DFT results

r2SCAN on HSE06 geometries predicts that the Si-vacancy pair (SiB–VB) in BN [F-43m, no. 216] (charge +1, spin 3/2, about Cs symmetry, nucleus: B with 4 N at 1.53 to 1.58 Å, 3.09 Å from the atom with the most spin, mean of 2 alike) (remark: in a test radical the isotropic part was over 25% off the all-electron value) has an isotropic ¹¹B hyperfine coupling a of -7.64 MHz and an axial ¹¹B hyperfine coupling b (A∥ = a + 2b) of 0.98 MHz.